compound  symmetry  method  heat of formation [eV per atom]
AuCNS  R3m, No. 160  r²SCAN  0.42